formula; space group; functional; remark; result
orthorhombic KLaTi2O6; No. 25; PBEsol; -; "unit cell dimension a 3.887 Å; b lattice parameter 7.805 Å; cell length c 3.887 Å; ρ 5.207 g cm⁻³; ⟨dNN⟩ 2.086 Å; average nearest-neighbor distance around Ti (CN = 6) 1.954 Å"
trigonal NaTi2O3; No. 164; revPBE; doubtful: the average over energy may be far from the value at the Fermi level itself, and can even change the other way; average DOS within approximately ±0.4 eV of the Fermi level 0.350 states/eV per atom